We ran MACE-MPA-0 (machine-learned potential) on a (11-20)-oriented surface of MgBeZn2Te4 [P3m1] (film thickness 8.5 Å) and found that its surface energy is 0.16 J/m². We ran r2SCAN meta-GGA on a (111)-oriented surface of Pt3O4 [Pm-3n] (film thickness 6.4 Å) and found that its surface energy is 1.70 J/m². We ran TM on a (100)-oriented surface of Zr2Sb [I4/mmm] (film thickness 10.2 Å) (remark: doubtful: it includes the strain energy of another functional's geometry) and found that its surface energy is 1.80 J/m². When a (110)-oriented surface of half-Heusler ZrPdGe (film thickness 6.5 Å) is calculated with DFT (PBEsol), the surface energy is 2.07 J/m². We ran DFT (PBEsol) on a (311)-oriented surface of TaW [Fd-3m] (film thickness 3.9 Å) and found that its surface energy is 3.50 J/m². We ran HISS on a (11-20)-oriented surface of PdCo2NiGe2 [P3m1] (film thickness 4.0 Å) (remark: doubtful: it includes the strain energy of another functional's geometry) and found that its surface energy is 0.92 J/m². We ran MACE-MPA-0+D3(BJ) (machine-learned potential) on a (100)-oriented surface of BaSiTe3 [P-1] (film thickness 11.3 Å) and found that its surface energy is 0.27 J/m². We ran BLYP on a (110)-oriented surface of Co3Pt2Al [P4/mmm] (film thickness 7.6 Å) (remark: doubtful: it includes the strain energy of another functional's geometry) and found that its surface energy is 1.65 J/m². When the (110) surface of HfZrMoZn [F-43m] (9.3 Å film) is calculated with optB88-vdW (remark: doubtful: it includes the strain energy of another functional's geometry), the surface energy is 1.92 J/m². When the (110) surface of TiV2Cr [P4/mmm] (6.2 Å film) is calculated with PET-OMat-S (machine-learned potential), the surface energy is 2.24 J/m². When the (010) surface of Ti3B4 [Immm] (6.5 Å film) is calculated with MS-B86bl (remark: doubtful: it includes the strain energy of another functional's geometry), the surface energy is 3.68 J/m². We ran BLYP on a (110)-oriented surface of Y5Ag [P4/mmm] (film thickness 10.0 Å) (remark: doubtful: it includes the strain energy of another functional's geometry) and found that its surface energy is 0.78 J/m². We ran HSE06 hybrid DFT on the (11-20) surface of TaMoN2 [P-6m2] (7.2 Å film) (remark: doubtful: it includes the strain energy of another functional's geometry) and found that its surface energy is 2.81 J/m². We ran rMS-RPBEl on a (11-20)-oriented surface of AuInSn2 [R3m] (film thickness 4.3 Å) (remark: doubtful: it includes the strain energy of another functional's geometry) and found that its surface energy is 0.50 J/m². When the (110) surface of Sc5ZrAu4 [P4/mmm] (7.0 Å film) is calculated with HISS (remark: doubtful: it includes the strain energy of another functional's geometry), the surface energy is 1.28 J/m². When a (11-20)-oriented surface of Sc4PtNi3 [R-3m] (film thickness 4.5 Å) is calculated with DFT (PBEsol), the surface energy is 1.37 J/m². We ran HSE06 hybrid DFT on a (100)-oriented surface of LaAuZn2Ge [I4mm] (film thickness 4.2 Å) (remark: doubtful: it includes the strain energy of another functional's geometry) and found that its surface energy is 1.17 J/m². We ran r²SCAN+rVV10 on the (010) surface of ZrIrGa2 [Cmcm] (9.7 Å film) and found that its surface energy is 1.94 J/m². We ran DFT (PBEsol) on a (110)-oriented surface of SrCaAuAg [F-43m] (film thickness 10.5 Å) and found that its surface energy is 0.57 J/m². We ran HSE06 hybrid DFT on a (100)-oriented surface of LaPd7As2 [I4/mmm] (film thickness 6.2 Å) (remark: doubtful: it includes the strain energy of another functional's geometry) and found that its surface energy is 1.01 J/m². When a (010)-oriented surface of Sc2HfPd3Ge3 [Amm2] (film thickness 17.4 Å) is calculated with r²SCAN+D3(BJ), the surface energy is 2.12 J/m². We ran PET-OMAD-S (machine-learned potential) on a (11-20)-oriented surface of Ca2SnTe3 [P-3m1] (film thickness 6.7 Å) and found that its surface energy is 0.62 J/m². When a (100)-oriented surface of Co2Pt2Ni3 [C2/m] (film thickness 12.0 Å) is calculated with BEEF-vdW (remark: doubtful: it includes the strain energy of another functional's geometry), the surface energy is 2.25 J/m². When a (010)-oriented surface of SrRhBi [P21/m] (film thickness 4.5 Å) is calculated with optB88-vdW (remark: doubtful: it includes the strain energy of another functional's geometry), the surface energy is 0.91 J/m².